Calculations on the V_B–N_B complex in hexagonal BN (at the measured lattice, charge +2, C2v symmetry, atom: one of the defect's two N, with 2 N as neighbours) with r2SCAN (remark: the defect's name may not fit its relaxed structure) yield a bond angle N-N-N of 118 degrees.